YAg₂Ga (P6₃/mmc) by r2SCAN => number of 4p electrons per gallium atom in filled states 2.7, Ga 4p-band center vs. E_F (occupied states) -2.49 eV
Ba₁₀CuZn₄W₅O₃₀ (P1̄) by r²SCAN+U => number of 5d electrons per tungsten atom in filled states 3.0, mean energy of the filled tungsten 5d states measured from the valence band edge -4.04 eV, number of 2p electrons per oxygen atom in filled states 5.1, mean energy of the filled oxygen 2p states measured from the valence band edge -2.14 eV
Au3GeBi (Imma) by r2SCAN => number of 5d electrons per gold atom in filled states 9.7, Au 5d-band center vs. E_F (occupied states) -4.70 eV, number of 4s electrons per germanium atom in filled states 1.6, Ge 4s-band center vs. E_F (occupied states) -8.83 eV, number of 4p electrons per germanium atom in filled states 2.9, Ge 4p-band center vs. E_F (occupied states) -3.68 eV
Ba₂MgMo₄O₁₀(SeO₃)₄ (P1) by r²SCAN+U => number of 2p electrons per oxygen atom in filled states 4.8, mean energy of the filled oxygen 2p states measured from the valence band edge -3.74 eV
Rb₂CeP₂S₇ (C2) by r²SCAN+rVV10 => number of 4p electrons per rubidium atom in filled states 6.0, mean energy of the filled rubidium 4p states measured from the valence band edge -11.22 eV, number of 5d electrons per cerium atom in filled states 1.7, number of 4f electrons per cerium atom in filled states 1.2, mean energy of the filled cerium 4f states measured from the valence band edge -0.24 eV, number of 3p electrons per phosphorus atom in filled states 2.8
Y₅CoIn₂ (Pbam) by r2SCAN => number of 5p electrons per indium atom in filled states 2.6, In 5p-band center vs. E_F (occupied states) -1.63 eV
GdOS (Cmce) by r2SCAN => number of 3p electrons per sulfur atom in filled states 4.3, mean energy of the filled sulfur 3p states measured from the valence band edge -3.73 eV
Mg₂Ag₃Ga₂ (C2/m) by r2SCAN => number of 4d electrons per silver atom in filled states 9.8, Ag 4d-band center vs. E_F (occupied states) -5.18 eV, number of 4s electrons per gallium atom in filled states 1.4, Ga 4s-band center vs. E_F (occupied states) -6.78 eV, number of 4p electrons per gallium atom in filled states 3.2, Ga 4p-band center vs. E_F (occupied states) -2.85 eV